Calculated properties

We ran harmonic transition-state theory on r²SCAN+rVV10//rev-vdW-DF2 on the reaction Ru(EtCp)2* → Ru(EtCp)* + (EtCp)* on Ru(0001) precovered with 10.1 H per nm² (slab cell with a surface area of 1.59 nm²) (remark: the same calculation in rev-vdW-DF2 missed its lab check on clean surfaces' barriers; the search may have missed a lower arrangement of the layer; DFT didn't follow the whole path; may be too fast, as any rise to the separated fragments isn't counted) and found that its log10 k_f(200 °C) in s⁻¹ is -2.4, its log10 k_f(300 °C) in s⁻¹ is 0.3 and its log10 k_f(400 °C) in s⁻¹ is 2.2.